crystal & space group & case & method & remark & result \\
\hline
As2 Ca1 Hf1 & R-3m & Sc-for-Hf substitution, in-plane biaxial strain of -0.5%, (0001) orientation (pseudocubic {111}), 1-in-7 substitution & PBEsol & - & density of states within about 0.4 eV of the Fermi level 0.186 states/eV per atom \\
Hf1 S4 Sn1 & P-42₁m & - & PBE & - & density of states within about 0.4 eV of the Fermi level 0.226 states/eV per atom \\
Si4 Ti1 V1 & C2 & Mn-for-Ti substitution, 1-in-6 replacement & LDA & - & density of states within about 0.4 eV of the Fermi level 0.500 states/eV per atom; spin polarisation near the Fermi level -3.10 %; net spin moment of the cell 1.175 μB; largest spin moment on one atom 1.025 μB \\
Fe1 Pb1 Th1 & P-62m & - & PBEsol & - & density of states within about 0.4 eV of the Fermi level 1.159 states/eV per atom; spin polarisation near the Fermi level -42.28 %; largest spin moment on one atom 1.083 μB \\
Zr5AsSb3 & P63/mcm & - & LDA & - & density of states within about 0.4 eV of the Fermi level 0.536 states/eV per atom \\
Al10 Mo1 W1 & P312 & neutral Al vacancy (site 5 of 5), 36-atom host supercell & PBE & - & density of states within about 0.4 eV of the Fermi level 0.284 states/eV per atom \\
TiMoSe4 & P-6m2 & S substituting for Se (next to 3 Mo), 1 in 16 & PBE+D3(BJ) & - & density of states within about 0.4 eV of the Fermi level 0.279 states/eV per atom \\
S3 Sn2 Te1 & P3m1 & neutral antisite Sn on the S sublattice (site 2 of 3), 24-atom host supercell & rev-vdW-DF2 & - & density of states within about 0.4 eV of the Fermi level 0.405 states/eV per atom \\
C15 HfZn₂ & - & Ta-for-Hf substitution, 12.5% Ta doping & PBEsol & doubtful & density of states within about 0.4 eV of the Fermi level 0.865 states/eV per atom \\
Al3 In1 & Pmmm & - & PBEsol & - & density of states within about 0.4 eV of the Fermi level 0.422 states/eV per atom \\
B4 Fe1 Ni3 & Pm & neutral O interstitial, 32-atom host supercell & r2SCAN & - & density of states within about 0.4 eV of the Fermi level 0.345 states/eV per atom; spin polarisation near the Fermi level -2.54 %; net spin moment of the cell 5.023 μB; largest spin moment on one atom 1.460 μB \\
MoSi2-type AlAu₂ & - & - & PBE & - & density of states within about 0.4 eV of the Fermi level 0.280 states/eV per atom \\
B6 Ta2 V1 & R-3m & - & r2SCAN & - & density of states within about 0.4 eV of the Fermi level 0.384 states/eV per atom \\
C1 Hf4 N3 & Cmmm & Zr-for-Hf substitution (next to 2 C and 4 N), 25% Zr doping & r2SCAN+rVV10 & - & density of states within about 0.4 eV of the Fermi level 0.252 states/eV per atom \\
molybdenum mononitride & P3m1 & - & r2SCAN+rVV10 & - & density of states within about 0.4 eV of the Fermi level 0.528 states/eV per atom \\
Al1 Mg4 Sb1 & R-3m & - & r2SCAN & doubtful & density of states within about 0.4 eV of the Fermi level 0.176 states/eV per atom \\
Ge3 Pt8 Si5 & Cm & - & SCAN & - & density of states within about 0.4 eV of the Fermi level 0.244 states/eV per atom \\
Mg4P2Se & P4/mmm & Cl substituting for Se, 1 in 4 & r2SCAN & - & density of states within about 0.4 eV of the Fermi level 0.307 states/eV per atom \\
Cd4Mg2S3Se3 & P-3m1 & - & r2SCAN+D3(BJ) & doubtful: the average over energy may be far from the value at the Fermi level itself, and can even change the other way & density of states within about 0.4 eV of the Fermi level 0.034 states/eV per atom \\
Ge1 Si5 W3 & Fmm2 & Ga-for-Si substitution (next to 3 Ge, 2 Si and 5 W), 1-in-15 replacement & LAK & - & density of states within about 0.4 eV of the Fermi level 0.157 states/eV per atom \\
P4 Tl1 Y3 & Pm-3m & neutral Y vacancy, 32-atom host supercell & revTPSS & - & density of states within about 0.4 eV of the Fermi level 0.240 states/eV per atom \\
Ti3NiSi4 & Pm & - & r2SCAN & doubtful: the average over energy may be far from the value at the Fermi level itself, and can even change the other way & density of states within about 0.4 eV of the Fermi level 0.463 states/eV per atom \\
CrFeTe2 & P3m1 & - & PBEsol & - & density of states within about 0.4 eV of the Fermi level 0.888 states/eV per atom; spin polarisation near the Fermi level -7.45 %; largest spin moment on one atom 3.440 μB \\
Co6 Ge6 Zr1 & P-31m & Bi-for-Ge substitution (site 3 of 3), 1-in-18 replacement & r2SCAN & - & density of states within about 0.4 eV of the Fermi level 0.589 states/eV per atom \\
Cu1 Mg3 O4 & Pm-3m & neutral Cu vacancy, 32-atom host supercell & SCAN & - & density of states within about 0.4 eV of the Fermi level 0.155 states/eV per atom \\
MnTe & P-3m1 & neutral Te interstitial, 36-atom cell & PBEsol & - & density of states within about 0.4 eV of the Fermi level 0.573 states/eV per atom; spin polarisation near the Fermi level -2.96 %; net spin moment of the cell 1.214 μB; largest spin moment on one atom 3.768 μB \\
Al1 C4 Si1 Ti6 & P-6m2 & neutral C vacancy (site 2 of 2), 48-atom host supercell & LDA & - & density of states within about 0.4 eV of the Fermi level 0.371 states/eV per atom \\
LuRu2Si2 & I4/mmm & Ni substituting for Si, 1 in 10 & PBE & - & density of states within about 0.4 eV of the Fermi level 0.622 states/eV per atom \\
Ag2CuSn & P21/m & Pb substituting for Ag (11-fold site), under -1.2% of biaxial strain in the (001) plane (on the ordered crystal's own axes), 25% Pb & PBE & - & density of states within about 0.4 eV of the Fermi level 0.328 states/eV per atom \\
WRuO4 & Cmmm & N substituting for O (next to 2 Ru and 1 W), under -2% of biaxial strain in the (010) plane ({110} on the underlying tetragonal axes), 25% N & r2SCAN & doubtful: the average over energy may be far from the value at the Fermi level itself, and can even change the other way & density of states within about 0.4 eV of the Fermi level 0.445 states/eV per atom \\
Cd1 Li1 Pt6 & P4/mmm & - & r2SCAN & - & density of states within about 0.4 eV of the Fermi level 0.687 states/eV per atom \\
Hf4TiN5 & R-3m & - & PBE & - & density of states within about 0.4 eV of the Fermi level 0.344 states/eV per atom \\